DFT results

## Zn2(SeO3)Cl2 [P2_1/c, #14]
r2SCAN, of the electrons alone, at long wavelengths results
birefringence: 0.078
refractive index: 1.755
experiment: Zn2(SeO3)Cl2 (sophiite, Pccn): refractive index = 1.726 (at 589 nm, middle principal value)

## BiF [P-3m1, #164]
DFT-r2SCAN results
formation energy: -1.61 eV/atom

## Cs2Cd(SeO3)2 [R-3m, #166]
DFT-r2SCAN results
formation energy: -1.40 eV/atom

## GaSbO4 [P2_1/c, #14]
DFT-HSE06 results
formation energy: -1.64 eV/atom

## Th3Cd2C [P4132]
DFT-PBEsol results
net magnetic moment: 0.00 μB/atom

## PdIn3 [P4/mmm, #123]
r2SCAN, from the optical spectrum results
plasma energy of the free electrons: 7.92 eV

## Zn(OH)F [Pnma, #62]
r2SCAN+rVV10 results
formation energy: -1.82 eV/atom

## Sc2(CN2)3 [C2/m, #12]
DFT-r2SCAN results
electronic permittivity: 4.29
lowest optical vibration at Γ: 142 cm⁻¹
highest vibration at Γ, with the longitudinal shift: 2268 cm⁻¹